Simulation summary

Calculations on Zn$_{2}$PdZr$_{3}$ (space group P4mm) with DFT-r2SCAN yield a volume-specific absorption cross-section σ$_{abs}$/V of a small sphere in H₂O (400–700 nm) of 14 μm²/μm³ and a volume-specific absorption cross-section σ$_{abs}$/V of a small sphere in H₂O (700–1350 nm) of 4.4 μm²/μm³.
Calculations on ZnIr$_{2}$Ti$_{3}$ (space group P4/mmm) with DFT-r2SCAN yield a lightness (L*) of 75, a CIELAB red-green coordinate a* of 2, a b* value of 7 and a C* value in CIELAB color space of 7.